Simulation summary

| Compound | Space group | Functional | Result |
|---|---|---|---|
| Hg₂GeSiP₄ | I4̄ | HSE06 | magnetic moment 0.0 μB per atom |
| GaV₅C₂ | P6₃/mmc | a learned potential, on slabs that it relaxed and DFT didn't | mean surface energy of the equilibrium shape, from slabs that a learned potential relaxed and DFT didn't 2.88 J/m²; share of the equilibrium shape on its main form of face, from slabs that a learned potential relaxed and DFT didn't 30 %; flatness of the equilibrium shape, from slabs that a learned potential relaxed and DFT didn't 1; elongation of the equilibrium shape, from slabs that a learned potential relaxed and DFT didn't 1.08; sphericity of the equilibrium shape, from slabs that a learned potential relaxed and DFT didn't 0.95 |